DFT results

crystal  symmetry  case  method  result
tetragonal B$_2$CNi$_2$Y  I4/mmm  +2% biaxial strain in the (001) plane  PET-OMat-S (machine-learned potential)  energy relative to the unstrained cell 6.095 meV/atom; mean in-plane stress, positive in tension 4.057 GPa
wurtzite CdTe  P6$_3$mc  +0.5% uniaxial strain along [1-100]  bond-order (force field)  energy relative to the unstrained cell 0.118 meV/atom; uniaxial stress, positive in tension 0.220 GPa
hexagonal ordered W$_{0.75}$Mo$_{0.25}$S$_2$  P$\bar{6}$m2  +3% biaxial strain in the (0001) plane  PBE+D3(BJ)  energy relative to the unstrained cell 26.64 meV/atom; mean in-plane stress, positive in tension 8.016 GPa
tetragonal B$_4$CoFeMo$_4$  P4/m  -2% biaxial strain in the (110) plane  MACE-MPA-0 (machine-learned potential)  energy relative to the unstrained cell 15.81 meV/atom; mean in-plane stress, positive in tension -12.73 GPa